Compound  Symmetry  System  Theory  Remark  Result
SiO2 on Si0.75Ge0.25(110) strained to Si  -  Si atom (bonded to 1 F at 1.58 Å and 3 O at 1.60 to 1.61 Å; bonded to the added F; 5.9 Å into the amorphous SiO2 from the interface) at an O dangling bond (backed by one Si) with F in place of the O (charge 0; 5.8 Å into the amorphous SiO2 from the interface) in a stack  PBEsol ΔSCF on HSE06 geometries  atoms' shifts narrowly missed their lab check; one small model of the interface; the frozen core made Si's shifts 12% too large in test molecules; includes this model's interface dipole  core-level Si 2p binding-energy shift (relative to the mean line inside the Si0.75Ge0.25 without the defect) 3.95 eV; initial-state part of the Si 2p shift (relative to the mean line inside the Si0.75Ge0.25 without the defect) 1.38 eV; final-state (screening) part of the Si 2p shift (relative to the mean line inside the Si0.75Ge0.25 without the defect) 2.57 eV
SiO2/Si(110) stack  -  Si atom (bonded to 1 F at 1.60 Å and 3 Si at 2.34 to 2.36 Å; bonded to the added F; 0.8 Å into the Si from the interface) at a Si dangling bond (backed by three Si, a centre of the Pb family) with added F (charge 0; 0.1 Å into the Si from the interface) in a stack  PBEsol ΔSCF on HSE06 geometries  atoms' shifts narrowly missed their lab check; one small model of the interface; the frozen core made Si's shifts 12% too large in test molecules  core-level Si 2p binding-energy shift (relative to the mean line inside the Si without the defect) 0.75 eV; initial-state part of the Si 2p shift (relative to the mean line inside the Si without the defect) 0.32 eV; final-state (screening) part of the Si 2p shift (relative to the mean line inside the Si without the defect) 0.43 eV
SiO2 (nitrided) on SiC (4H polytype, polar planes)  -  Si atom (bonded to 3 O at 1.63 to 1.64 Å and 1 Si at 2.56 Å; 1.4 Å from the defect's centre; 4.1 Å into the amorphous SiO2 from the interface at the C face (000-1) of 4H-SiC) at an O vacancy (charge 0; 5.4 Å into the amorphous SiO2 from the interface at the C face (000-1) of 4H-SiC) in a stack  HSE06 ΔSCF  atoms' shifts narrowly missed their lab check; one small model of the interface; the frozen core made Si's shifts 12% too large in test molecules; includes this model's interface dipole  core-level Si 2p binding-energy shift (relative to the mean line inside the 4H-SiC without the defect) 1.97 eV
Hf0.5Zr0.5O2 on SiO2/Si(001)  -  Si atom (bonded to 3 O at 1.65 to 1.66 Å and 1 Si at 2.49 Å; 1.4 Å from the defect's centre; 2.8 Å into the amorphous SiO2 from the Si/SiO2 interface at the channel's lower face) at an O vacancy (charge 0; 1.7 Å into the amorphous SiO2 from the SiO2/Hf0.5Zr0.5O2 interface nearest the channel's lower face) in a stack  PBEsol ΔSCF on HSE06 geometries  atoms' shifts narrowly missed their lab check; one small model of the interface; a final state kept from drawing electrons into an empty level; the frozen core made Si's shifts 12% too large in test molecules  core-level Si 2p binding-energy shift (relative to the same atom without the defect) -0.66 eV; initial-state part of the Si 2p shift (relative to the same atom without the defect) -0.06 eV; final-state (screening) part of the Si 2p shift (relative to the same atom without the defect) -0.60 eV
Si3N4/Si(001) stack  -  Si atom (bonded to 1 N at 1.63 Å, 1 H at 1.83 Å and 2 Si at 2.41 to 2.48 Å; bonded to the added H; 0.6 Å into the Si from the interface) at interstitial H (charge +1; 2.2 Å into the Si from the interface) in a stack  HSE06 ΔSCF  atoms' shifts narrowly missed their lab check; one small model of the interface; the frozen core made Si's shifts 12% too large in test molecules  core-level Si 2p binding-energy shift (relative to the same atom without the defect) 1.13 eV
SiO2 on Si3N4  -  Si atom (bonded to 1 O at 1.64 Å and 3 N at 1.75 to 1.78 Å; 3.6 Å from the defect's centre; 1.6 Å into the amorphous Si3N4 from the interface) at an N vacancy with added Cl (charge +2; 1.9 Å into the amorphous SiO2 from the interface) in a stack  HSE06 ΔSCF  atoms' shifts narrowly missed their lab check; one small model of the interface; atoms move off their sites; the frozen core made Si's shifts 12% too large in test molecules  core-level Si 2p binding-energy shift (relative to the same atom without the defect) 1.40 eV
m-HfO2(001) on a-SiO2  -  Si atom (bonded to 1 F at 1.67 Å and 2 O at 1.70 to 1.86 Å; bonded to the added F; 1.8 Å into the amorphous SiO2 from the interface) at an O vacancy with added 2 F (charge -2; 0.2 Å into the amorphous SiO2 from the interface) in a stack  r2SCAN ΔSCF on HSE06 geometries  atoms' shifts narrowly missed their lab check; one small model of the interface; atoms move off their sites; the frozen core made Si's shifts 12% too large in test molecules  core-level Si 2p binding-energy shift (relative to the same atom without the defect) -3.07 eV
4H-SiC  P63mc  B on C's site next to Ga on Si's site, 4H polytype, charge 0, on the C site with 4 Si at 1.89 Å and the Si site with 4 C at 1.89 to 1.90 Å, atom: Si with 3 C at 1.87 to 1.91 Å and 1 B at 1.92 Å, 1.9 Å from the defect  r2SCAN ΔSCF  such values missed their lab check; the frozen core may make Si's shifts 10 to 20% too large  core-level Si 2p binding-energy shift (relative to the same site in the perfect crystal) -0.59 eV; core-level Si 2p binding-energy shift (relative to the mean over Si's sites in the perfect crystal) -0.61 eV; initial-state part of the Si 2p shift (relative to the same site in the perfect crystal) -0.49 eV; final-state (screening) part of the Si 2p shift (relative to the same site in the perfect crystal) -0.10 eV
film of SiO2 on (001) Si0.5Ge0.5 fully strained to Si  -  Si atom (bonded to 1 H at 1.62 Å, 2 Si at 2.33 to 2.34 Å and 2 Ge at 2.37 to 2.58 Å; bonded to the added H; 8.9 Å into the Si0.5Ge0.5 from the interface) at interstitial H (charge -1; 7.9 Å into the Si0.5Ge0.5 from the interface) in a stack  HSE06 ΔSCF  atoms' shifts narrowly missed their lab check; one small model of the interface; the alloy is an ordered stand-in; the frozen core made Si's shifts 12% too large in test molecules  core-level Si 2p binding-energy shift (relative to the mean line inside the Si0.5Ge0.5 without the defect) -0.45 eV
SiO2 on InGaZnO4 (both amorphous, model 2)  -  Si atom (bonded to 4 O at 1.58 to 1.77 Å; 3.1 Å from the defect's centre; 5.5 Å into the amorphous SiO2 from the interface) at an O vacancy with added H (charge +3; 4.6 Å into the amorphous SiO2 from the interface) in a stack  HSE06 ΔSCF  atoms' shifts narrowly missed their lab check; one small model of the interface; includes a wider rearrangement of the stack; atoms move off their sites; the passivant doesn't stay bonded at the defect; the frozen core made Si's shifts 12% too large in test molecules  core-level Si 2p binding-energy shift (relative to the same atom without the defect) 2.53 eV
tetragonal ZrSiO4  I41/amd  v_Zr-F_O associate, charge -1, atom: Si with 3 O at 1.60 to 1.61 Å and 1 F at 1.62 Å, 1.6 Å from the defect  PBEsol ΔSCF on r2SCAN geometries  such values missed their lab check; the frozen core may make Si's shifts 10 to 20% too large  core-level Si 2p binding-energy shift (relative to the perfect crystal) 0.45 eV